1. amorphous HfO2 with 6.7 OH per nm², reaction Mo(C6H6)2 → Mo(C6H6)* + C6H6, 1.19 nm² cell, gas at 10 Pa: transition-state theory on r2SCAN+rVV10 (remark: this method missed its lab check on sticking probabilities; a lower path may exist; a structure isn't fully relaxed; one patch of a glass that a learned potential made; the saddle covers only part of the step; the saddle may be that of another motion) log10 of the net rate per site in s⁻¹, ignoring competing reactions (150 °C) -7.1, log10 of the net rate per site in s⁻¹, ignoring competing reactions (250 °C) -5.3, log10 of the net rate per site in s⁻¹, ignoring competing reactions (350 °C) -4.4, log10 of the net rate per site in s⁻¹, ignoring competing reactions (450 °C) -3.8
2. the reaction Mo((CH3)3CN)* → Mo* + (CH3)3CN* on Mo(110): harmonic transition-state theory on RPBE//rev-vdW-DF2 (remark: the saddle has no imaginary mode on a rigid slab; the barrier may be far too high, as the path may not begin at the reactant's lowest pose) log10 of the backward rate constant in s⁻¹ (300 °C, per site at unit coverages) 4.8
3. SiBr3Cl adsorbed on Si-terminated ZrSi2(021) (axes c < a < b): rev-vdW-DF2 Cl-Si bond length within the adsorbate 2.04 Å, longest Si-Br bond length within the adsorbate 2.22 Å
4. wurtzite GaN, point defect As_Ga, uncharged defects, mean over crystal directions: r2SCAN + T-matrix and Boltzmann transport (remark: this method missed its lab check) threshold defect concentration (lowering the lattice thermal conductivity at 300 K by 10%) 6e+18 cm⁻³, threshold defect concentration (lowering the lattice thermal conductivity at 300 K by 50%) 8.9e+19 cm⁻³
5. MoOCl₄ on the Si(100)-(2×1):H surface, one H on every dimer atom, coverage 0.85 per nm², reacted: split into MoCl4 (on H) and O (on Si), 1 Mo-O bond opened: RPBE-D3//r2SCAN+rVV10 (remark: not checked against measurements; other products may be lower) reactive adsorption energy from the gas (negative if exothermic) -1.68 eV
6. amorphous SiO₂ surface bearing 4.1 OH groups per nm², reaction O-[C4H12NSi]* + Ta(NMe2)5 → O-Ta(NMe2)4* + [C4H12NSi]NMe2 (Ta(NMe2)5 = pentakis(dimethylamido)tantalum) at a full inhibitor layer of bis(dimethylamino)dimethylsilane (bound by SiMe2(NMe2)2 + H* → SiC4H12N* + C2H7N; 2.1 per nm²), 1.45 nm² slab cell, gas phase at 10 Pa: transition-state theory on HSE06-D3(BJ)//r2SCAN+rVV10 (remark: not checked against measurements; a higher saddle may lie on the way; an unconfirmed saddle; one patch of a glass that a learned potential made; the slab has a lower form; with estimated vibrations) log10 of the net rate per site in s⁻¹, ignoring competing reactions (150 °C) -39.9, log10 of the net rate per site in s⁻¹, ignoring competing reactions (250 °C) -33.4, log10 of the net rate per site in s⁻¹, ignoring competing reactions (350 °C) -29.0
7. polar orthorhombic (Pca21) Hf0.5Zr0.5O2 with Ce on 6.25% of the cation sites, (001) film at +3% biaxial strain, one quasi-random Hf15Zr15Ce2O64 cell, single domain, axis 1 the long one and 3 along the polarization as counted from fluorite: DFT-PBEsol (remark: not checked against measurements) elastic constant C44 75 GPa, elastic constant C55 44 GPa, elastic constant C66 80 GPa
8. gas-phase dissociation InH2(NEtMe) → InH2 + NEtMe: PBE0-D3(BJ)//ωB97X-D3(BJ) (remark: not checked against measurements) bond dissociation energy at 0 K 2.53 eV